Simulation summary

## hexagonal La2O3, v_{O}–v_{O} complex, charge +1, spin 1/2, on the O site with 6 La at a mean 2.73 Å and the O site with 4 La at a mean 2.39 Å, about Cs symmetry, nucleus: La with 6 O at 2.33 to 2.74 Å, 6.69 Å from the atom with the most spin
HSE06 hybrid DFT results
remark: hardly checked against measurements for such a metal; the orbital term is left out, and may be large; the isotropic part lacks core polarization
lanthanum-139 principal hyperfine constant closest to zero: 67.3 MHz
middle eigenvalue of the ¹³⁹La hyperfine interaction tensor (ordered by absolute value): 67.7 MHz
¹³⁹La A-tensor principal component (largest in magnitude): 111 MHz

## HfZrO4 (space group Pc), point defect La_{Zr}, polar orthorhombic phase, Hf and Zr in alternate (001) planes, charge 0, spin 1/2, about C1 symmetry, nucleus: La with 8 O at 2.30 to 2.94 Å, part of the defect, 2.32 Å from the atom with the most spin
HSE06 hybrid DFT results
remark: a lower, rearranged state exists; the isotropic part lacks core polarization
lanthanum-139 principal hyperfine constant closest to zero: 71.6 MHz
middle eigenvalue of the ¹³⁹La hyperfine interaction tensor (ordered by absolute value): 72.2 MHz
¹³⁹La A-tensor principal component (largest in magnitude): 218 MHz

## monoclinic HfO2, v_{O}–La_{Hf} complex, charge 0, spin 1/2, on the O site with 3 Hf at a mean 2.08 Å, about C1 symmetry, nucleus: La with 7 O at 2.23 to 3.13 Å, part of the defect, 3.74 Å from the atom with the most spin
HSE06 hybrid DFT results
remark: hardly checked against measurements for such a metal; the isotropic part lacks core polarization
lanthanum-139 principal hyperfine constant closest to zero: 345 MHz
middle eigenvalue of the ¹³⁹La hyperfine interaction tensor (ordered by absolute value): 353 MHz
¹³⁹La A-tensor principal component (largest in magnitude): 480 MHz